Calculated properties

We ran r2SCAN molecular dynamics on the recoil ejection of Mo from the surface of initially bare Mo(110), then modified (added S: 4.8 per nm²) (kick along the outward normal to the Mo atom, which has 10 Mo-Mo and 1 Mo-S bonds to the surface and lies 1.83 Å below the highest atom, 0.84 nm² cell at 0 K) (remark: not checked against measurements) and found that its residual outward Ek of escaped Mo (est., E_recoil = 7.765 eV) is 0.12 eV, its residual outward Ek of escaped Mo (est., E_recoil = 8.237 eV) is 0.63 eV and its residual outward Ek of escaped Mo (est., E_recoil = 10.26 eV) is 2.54 eV.